FePt4Zn (P4/mmm), (110) surface, 7.7 Å film / SevenNet-l3i5 (machine-learned potential) / specific surface energy: 1.5 J m⁻²